Simulation summary

formula	space group	case	method	remark	result
rock-salt ZnO	Fm-3m	V substituting for Zn, 6.25% V	r²SCANh	doubtful: the step to a band edge, which was taken from another method's bands, may not hold here	theoretical ε(lowest unoccupied) − ε(highest occupied) 0.000 eV
SrMgAl4	P6/mmm	(10-10) face, 16.1 Å thick film	r2SCAN meta-GGA	-	DOS near E_F (about ±0.2 eV) 0.571 states/eV per atom
K3RbAl4As4O2	P1	-	mBEEF	doubtful: it includes the strain energy of another functional's geometry	formation energy from the elements -1.3 eV/atom
Cd6STe5	P3m1	neutral vacant Cd site (site 1 of 6), 36-site supercell, all Δμ = 0 relative to the elemental phases	r2SCAN meta-GGA	-	formation energy E_f 3.3 eV
RhNiCu2	R-3m	(11-20) face, 6.4 Å thick film	HSE06 hybrid DFT	-	theoretical energy gap 0.0 eV
AgIn	P2_1/m	-	HSE06 hybrid DFT	doubtful: it includes the strain energy of another functional's geometry	formation energy from the elements 0.0 eV/atom
BaAu2GaSi	P4/nmm	-	r2SCAN meta-GGA	-	DOS near E_F (about ±0.4 eV) 0.471 states/eV per atom
BaSrRu2O6	I-42m	(100) face, 5.6 Å thick film	DFT (PBEsol)	doubtful	surface energy σ 1.0 J m-2
LiPoO2Br	P2_1/m	(001) face, 14.3 Å thick film	SG4	doubtful: it includes the strain energy of another functional's geometry	surface energy σ 0.7 J m-2
CsKLiAlH6	F-43m	-	TPSSh	-	average volume per atom 13 Å3/atom
V2NAs	P6_3/mmc	substitutional Nb impurity at the vanadium site, site fraction 1/16	r2SCAN meta-GGA	-	lattice parameter a 3.098 angstrom; c-axis lattice parameter 11.35 angstrom; mean distance between the dopant and its 3 nearest neighbours 2.152 angstrom; volume change per atom 1.506 %
WMoO6	Pm	two-dimensional (2D) nanosheet, 2-layer slab	r²SCAN+rVV10	-	average distance from each atom to its closest neighbor 1.776 angstrom; height difference Δz between the highest and lowest atoms 13.28 angstrom; mean interlayer distance 6.971 angstrom
ZrRuSi	Cc	-	optB88-vdW	-	DOS near E_F (about ±0.4 eV) 0.424 states/eV per atom
IrCo8	I4/mmm	(001) surface, 5.3 Å film	PBEsol+DMFT	-	max. long-lived d moment (PM state) 1.329 Bohr magnetons; largest instantaneous d-shell moment m_inst 1.796 Bohr magnetons; QP mass enhancement 3.212
Sr2GdO4	Pbam	(100) face, 9.2 Å thick film	SevenNet-0 (machine-learned potential)	-	surface energy σ 1.0 J m-2
rock-salt SnSe	Fm-3m	substitutional N impurity at the Se site, site fraction 1/16	r2SCAN meta-GGA	doubtful: the cells may differ in a second way, such as a distortion that only some of them made, so their differences needn't come from the stated change	substitutional energy 2.0 eV
B2CS	I-42d	Zn substituting for B, 1 in 32	r2SCAN meta-GGA	doubtful: a missing or small moment may come from starting with too little spin, or none	theoretical ε(lowest unoccupied) − ε(highest occupied) 0.000 eV
GaAlPSb	P3m1	neutral Ga antisite on the P site (site 1 of 3), supercell of 48 atoms	r2SCAN meta-GGA	-	mean outward NN displacement Δr around the defect 0.021 angstrom; maximum atomic displacement in the host lattice 0.075 angstrom
Ti2FeCoSb2	I-42d	neutral Fe vacancy, 24-atom cell	r2SCAN meta-GGA	-	mean outward NN displacement Δr around the defect -0.020 angstrom; maximum atomic displacement in the host lattice 0.060 angstrom
Ag3SbTe4	C2/m	Bi substituting for Te (next to 4 Ag and 2 Sb), 1 in 12	DFT (PBEsol)	-	substitutional energy 0.4 eV
Zr2Ni2Li	P4/mbm	-	r2SCAN meta-GGA	-	DOS near E_F (about ±0.4 eV) 0.714 states/eV per atom
HfNbTa2C4	P-1	-	DFT (PBEsol)	-	average volume per atom 11 Å3/atom
MgZrPdZn	F-43m	(110) face, 4.6 Å thick film	HISS	doubtful: it includes the strain energy of another functional's geometry	surface energy σ 1.4 J m-2
La2Pt4AlGe3	P-4m2	neutral vacant Pt site (site 1 of 3), 30-site supercell, all Δμ = 0 relative to the elemental phases	r²SCAN+SOC	doubtful: it includes the strain energy of another functional's geometry	formation energy E_f 1.2 eV
Pb6SSe4Te	P1	neutral S antisite on the Pb site (next to 6 Se), supercell of 36 atoms	SOGGA11	doubtful: the moment doesn't fit the electron count, so bands are partly filled on this k-mesh	total magnetic moment per cell 1.668 Bohr magnetons; maximum local spin moment 0.440 Bohr magnetons
MoCrPt14	P4/mmm	neutral Pt vacancy (site 2 of 5), 32-atom cell, from the pure elements	r²SCAN+rVV10	-	formation energy E_f 1.1 eV
GdHg	Pm-3m	-	DFT (PBEsol)	-	net spin moment 3.7 Bohr magnetons per atom
Ag2CdSiSe4	I-42m	substitutional Sb impurity at the Cd site, site fraction 1/4	MACE-MPA-0+D3(BJ) (machine-learned potential)	-	substitutional energy 1.7 eV
AuCu4Sn3	Pmm2	neutral Sn antisite on the Au site, supercell of 32 atoms	r²SCAN+SOC	-	DOS near E_F (about ±0.4 eV) 0.335 states/eV per atom
TaMn2Ge	P4/mmm	-	SevenNet-0 (machine-learned potential)	doubtful: it relaxed to a cell whose proportions differ from the given one's by over 8%	compression modulus 197 GPa
Sc4Pt2PdAg	R-3m	neutral vacant Ag site, supercell of 32 atoms	r²SCAN+D3(BJ)-ATM	-	DOS near E_F (about ±0.4 eV) 0.646 states/eV per atom
WRu3	I4/mmm	(100) face, 9.5 Å thick film	HSE06 hybrid DFT	-	electron work function 4.7 eV